Simulation summary

We ran DFT-LDA on a 5-layer stack of MoS2 in AbA CaC AbA CaC AcA stacking (anion positions in capital letters, lowest atomic plane first) (remark: not checked against measurements) and found that its E$_{VBM}$ − E$_{vac}$ (top side) is -5.377 eV and its conduction band minimum relative to the top vacuum level is -4.577 eV.

We ran r2SCAN meta-GGA on the complex formed by a germanium-for-silicon substitution and oxygen in an interstitial position ($\mathrm{Ge_{Si}}$–$\mathrm{O_{i}}$) in beta-trisilicon tetranitride (defect charge of 0) (remark: such values missed their lab check) and found that its N 1s binding energy shift relative to defect-free bulk in the initial-state approximation (single atom 3.9 Å from the defect centre) is 0.04 eV and its Si 2p ΔBE (initial state, defective minus perfect crystal, 2-atom average at 4.0 Å from the defect center) is 0.01 eV.

When an In atom (neighbours O at 1.99, 2.03, 2.07 and 2.11 Å; nearest metal Zn at 3.27 Å; 4.49 Å from the defect) at an O vacancy (charge +1; the missing O was bonded to 2 In, 1 Ga and 1 Zn; nearest metals Ga at 1.8 Å, Zn at 2.3 Å, In at 2.4 Å, In at 3.1 Å and Ga at 3.7 Å) in a-InGaZnO$_{4}$ (low density, 5.24 g/cc) is calculated with HSE06 on r²SCAN geometries (remark: a learned potential made the glass; this form is never the stable one in HSE06), the atomic s spin population ρ$_{s}$ in the PAW sphere is 0.003 electrons, the spin-up minus spin-down p occupancy of the atom's PAW sphere is 0.001 electrons and the spin-up minus spin-down d occupation in the atom's PAW sphere is 0.000 electrons.

When the reaction [C4H9S]* + HfCl4 → Cl* + [C4H9S]HfCl3 at a full inhibitor layer of butanethiol (bound by BuSH → C4H9S* + ½ H2; 5.7 per nm²) on bare Ru(0001) (1.57 nm² cell, gas at 10 Pa) is calculated with transition-state theory on rev-vdW-DF2//r²SCAN+rVV10 (remark: not checked against measurements; from a constrained structure, not a true saddle; the top may be a constrained point on the way into the layer; with estimated vibrations), the Arrhenius activation energy at 250 °C, relative to the adsorbed state is 2.59 eV, the lg(k/s⁻¹) for the reaction starting from the adsorbed state, 250 °C is -12.0 and the log10 of the reactive sticking coefficient at 250 °C is -26.7.

We ran r²SCAN ΔSCF on r²SCAN+rVV10 geometries on an O atom (bonded to H and C, and to Zr of the surface) of intact adsorbed HCOOH on clean monoclinic ZrO$_{2}$($\bar{1}$11) surface (surface concentration Γ = 0.75 nm⁻²) (remark: its lab check passed, but had no case like this; at best metastable, as a reacted form is lower) and found that its O 1s binding energy (referenced to the vacuum level of the adsorbate-free surface, calibrated to one measured line) is 538.50 eV, its ΔE$_{B}$(O 1s) relative to the substrate line is 3.36 eV, its initial-state part of BE(O 1s) − BE(substrate O 1s) is 1.78 eV and its final-state term of ΔE$_{B}$(O 1s) relative to the substrate peak is 1.58 eV.

We ran r2SCAN meta-GGA on a freestanding 0.64 nm thick membrane with (110) surface orientation, made of cubic IrAl (Pm$\bar{3}$m) (conduction along [1$\bar{1}$0] at 300 K, 3 atomic planes thick) (remark: not checked against measurements) and found that its conductance per unit width in the ballistic limit (Fermi energy shifted by -0.2 eV) is 7.19 G₀/nm, its conductance per unit width in the ballistic limit (Fermi energy shifted by -0.1 eV) is 7.14 G₀/nm, its conductance per unit width in the ballistic limit (Fermi energy shifted by +0.1 eV) is 6.51 G₀/nm and its conductance per unit width in the ballistic limit (Fermi energy shifted by +0.2 eV) is 6.54 G₀/nm.

We ran PBE0-D3(BJ)/SMD//B3LYP-D4 on OH⁻-induced Si–Si cleavage of SiF$_{3}$-SiH$_{3}$ in water (cluster model for Si) (extra explicit waters: 3, etchant: 1 M, mechanism: associative) (remark: this method missed its lab check) and found that its Gibbs free energy of activation ΔG‡ at 25 °C for the greatest climb from the reactants or any previously reached minimum is 71.6 kJ mol⁻¹ and its log10 of the pseudo-first-order Eyring rate constant per bond in s⁻¹ at 25 °C and 1 mol/L etchant is 0.2.

We ran PBEsol ΔSCF on r²SCAN geometries on the complex formed by a carbon-for-oxygen substitution and a chlorine-for-oxygen substitution ($\mathrm{C_{O}}$–$\mathrm{Cl_{O}}$) in beta-gallium sesquioxide (charge -1, on the O site with 4 Ga at 1.87 to 2.07 Å and the O site with 3 Ga at 1.84 to 1.94 Å, atom: Ga with 1 C at 1.95 Å, 4 O at 1.98 to 2.09 Å and 1 Cl at 2.50 Å, 1.9 Å from the defect) (remark: such values missed their lab check, which had only other elements) and found that its Ga 2p core-level shift relative to the same site in the perfect crystal is -0.95 eV and its ΔE$_{B}$(Ga 2p) relative to the perfect-crystal Ga site average is -1.01 eV.